## rutile germanium dioxide, Al–F defect pair (Al_Ge–F_O), lowest-energy configuration for each charge state
HSE results
remark: not checked against measurements
minimum principal component of the elastic dipole tensor for q = 0 (positive = expansive): -2.8 eV
middle principal value of the elastic dipole tensor P_ij at q = 0 (positive = expands the crystal): -0.5 eV
elastic dipole tensor, max. principal value (q = 0, > 0 for expansion): 6.0 eV

## monoclinic HfO2 (space group P21/c), Sc on Hf's site next to Ta on Hf's site, in its lowest form at each charge
DD-r2SCAN results
remark: the supercell may bias an open shell's anisotropy; not checked against measurements
lowest principal elastic dipole moment at charge +1 and E_F = E_v (positive sign: defect expands the lattice): -9.0 eV
elastic dipole P_mid (intermediate eigenvalue, positive for outward expansion of the crystal), charge +1, E_F = VBM: -3.4 eV
maximum principal elastic dipole, charge +1, E_F − E_VBM = 0 (positive for expansion): -2.0 eV

## cadmium telluride, tellurium divacancy (Va_Te–Va_Te), lowest-energy configuration for each charge state
r²SCAN results
remark: not checked against measurements
lowest principal elastic dipole moment at charge +2 and E_F = E_v (positive sign: defect expands the lattice): 4.1 eV
elastic dipole P_mid (intermediate eigenvalue, positive for outward expansion of the crystal), charge +2, E_F = VBM: 6.2 eV
maximum principal elastic dipole, charge +2, E_F − E_VBM = 0 (positive for expansion): 6.9 eV

## hexagonal lanthanum oxide, Ge–N defect pair (Ge_La–N_O), lowest-energy configuration for each charge state
r²SCAN results
remark: not checked against measurements
minimum principal component of the elastic dipole tensor for q = 0 (positive = expansive): -6.9 eV
middle principal value of the elastic dipole tensor P_ij at q = 0 (positive = expands the crystal): -6.7 eV
elastic dipole tensor, max. principal value (q = 0, > 0 for expansion): 2.4 eV